Simulation summary

When an As vacancy with added F near the interface of Al2O3 on cation-terminated In0.5Ga0.5As(001) (In0.5Ga0.5As side, 7.9 Å from interface 1, i.e. the upper (001) face of In0.5Ga0.5As with cation termination meeting Al2O3) is calculated with hybrid DFT (HSE06) (remark: one site in one model; not checked against measurements), the F binding energy (positive if bound) relative to interstitial F 6.6 Å into In0.5Ga0.5As, Fermi level at the In0.5Ga0.5As VBM is 2.17 eV, the binding energy (positive if bound) relative to interstitial F 6.6 Å into the In0.5Ga0.5As, Fermi level at mid-gap of In0.5Ga0.5As is 1.80 eV and the binding energy of F (positive for bound) referenced to the F interstitial 6.6 Å deep in In0.5Ga0.5As, E_F at the conduction-band minimum of In0.5Ga0.5As is 1.77 eV.